Q: What does SOGGA give for PbZnSeTe (P2/m)?
A: The enthalpy of formation is -0.3 eV atom⁻¹.

Q: What does DFT-LDA give for Sc$_{4}$AsTe$_{4}$ (C2/m)?
A: The enthalpy of formation is -1.4 eV atom⁻¹.

Q: What does LAK give for BaO$_{4}$ (C2/c) (remark: doubtful: it includes the strain energy of another functional's geometry)?
A: The enthalpy of formation is -1.2 eV atom⁻¹.

Task: estimate the SCAN result for Cu2Si3 (P-3m1) (remark: doubtful: it includes the strain energy of another functional's geometry).
Answer: enthalpy of formation 0.3 eV atom⁻¹

Q: What does GGA-PBEsol give for SrLuF$_{5}$ (C2/c)?
A: The enthalpy of formation is -4.0 eV atom⁻¹.

Q: What does OFR2 give for SrNiIrSn2 (P4/nmm) (remark: doubtful: it includes the strain energy of another functional's geometry)?
A: The enthalpy of formation is -0.5 eV atom⁻¹.

Task: estimate the r²SCAN result for Mg$_{5}$Ag$_{6}$Cd (Immm).
Answer: enthalpy of formation -0.2 eV atom⁻¹

Task: estimate the r2SCAN+SOC result for LaPtGeSi (Cmcm) (remark: doubtful: it includes the strain energy of another functional's geometry).
Answer: enthalpy of formation -1.1 eV atom⁻¹

Q: What does MACE-MPA-0 (machine-learned potential) give for Ta$_{3}$Hf$_{4}$ (I4/mmm)?
A: The enthalpy of formation is 0.2 eV atom⁻¹.

Task: estimate the r²SCAN result for CaRhF$_{6}$ (R-3m).
Answer: enthalpy of formation -2.6 eV atom⁻¹

Task: estimate the TM result for RuRh$_{4}$Ni$_{5}$ (P3m1) (remark: doubtful: it includes the strain energy of another functional's geometry).
Answer: enthalpy of formation 0.1 eV atom⁻¹

Task: estimate the r2SCAN+SOC result for MgHf$_{4}$N$_{5}$ (Immm) (remark: doubtful: it includes the strain energy of another functional's geometry).
Answer: enthalpy of formation -1.8 eV atom⁻¹